{"formula": "Ca1 Pt2 Y1", "case": "(110)-oriented slab, about 10 Å thick (on the ordered crystal's own axes)", "xc": "r²SCAN", "calculated band gap [eV]": 0.0}
{"formula": "Ga3AlN3As", "sg": "Cm", "case": "neutral F interstitial, 32-atom cell, from the pure elements", "xc": "HSE06", "remark": "doubtful: it includes the strain energy of another functional's geometry", "E_f [eV]": -2.0}
{"formula": "Al3 La2 Pt4 Sc1", "sg": "P-4m2", "xc": "PBEsol", "average DOS within approximately ±0.4 eV of the Fermi level [states/eV per atom]": 0.741}
{"formula": "Ni3Cu3Al2", "sg": "R3m", "case": "neutral Al vacancy (8-fold site), 32-atom cell, from the pure elements", "xc": "SevenNet-l3i5 (machine-learned potential)", "E_f [eV]": 2.1}
{"formula": "Au1 Ir1 Ti4", "sg": "P4/mmm", "case": "(110) slab, 6.4 Å film", "xc": "HSEsol", "remark": "doubtful: it includes the strain energy of another functional's geometry", "surface energy [J/m2]": 2.4}
{"formula": "Mo1 Ta2 Zn1", "sg": "P4/mmm", "case": "neutral Zn on the Ta site (ZnTa), 32-atom cell", "xc": "PBEsol", "average DOS within approximately ±0.4 eV of the Fermi level [states/eV per atom]": 0.590}
{"formula": "Ga1 Pt1 Zr4", "sg": "P4/mcc", "xc": "HSE06", "remark": "doubtful: it includes the strain energy of another functional's geometry", "E_f [eV atom⁻¹]": -0.7}
{"formula": "Zr4WZn3", "sg": "P4/mmm", "case": "(110) surface, 4.7 Å film", "xc": "HSEsol", "calculated band gap [eV]": 0.0}
{"formula": "GeSiO4", "sg": "Cmmm", "case": "(010) surface, 9.2 Å film", "xc": "r²SCAN+D3(BJ)-ATM", "surface energy [J/m2]": 1.5}
{"formula": "Hf4AlP", "sg": "I422", "case": "(100) surface, 6.5 Å film", "xc": "HISS", "remark": "doubtful: it includes the strain energy of another functional's geometry", "surface energy [J/m2]": 2.6}
{"formula": "Al12 Si1", "sg": "Im-3", "case": "(001) slab, 7.6 Å film", "xc": "PBEsol", "remark": "doubtful", "average DOS within approximately ±0.2 eV of the Fermi level [states/eV per atom]": 0.405}
{"formula": "Mg2Si (dimagnesium silicide)", "sg": "P-62m", "case": "Al on the Si site (AlSi) (site 2 of 2), 1 in 18", "xc": "PBEsol", "unit-cell parameter a [Å]": 7.077, "lattice parameter c [Å]": 4.037, "mean dopant-site bond length (CN = 9) [Å]": 2.947, "ΔV/V (per-atom volumes) [%]": 0.628}
{"formula": "Nb1 Pd1", "sg": "P4/mmm", "case": "(110) slab, 7.9 Å film", "xc": "r²SCAN+rVV10", "average DOS within approximately ±0.2 eV of the Fermi level [states/eV per atom]": 1.044}
{"formula": "LaRuCoB2", "sg": "I-4m2", "case": "neutral La-on-Co antisite, 25-atom cell, from the pure elements", "xc": "MACE-MPA-0 (machine-learned potential)", "E_f [eV]": 4.4}
{"formula": "Mg2 Zn1 Zr2", "sg": "I4/mmm", "xc": "PBEsol", "average DOS within approximately ±0.2 eV of the Fermi level [states/eV per atom]": 0.690, "G_VRH [GPa]": 34.86, "aggregate Young's modulus Y (VRH) [GPa]": 89.83, "elastic stiffness constant C11 [GPa]": 102.2, "elastic stiffness constant C12 [GPa]": 60.61, "elastic stiffness constant C13 [GPa]": 56.91}
{"formula": "Cs3 Hf4 K1 Te8", "sg": "R3m", "xc": "HSE06", "atomic volume [Å^3/atom]": 33}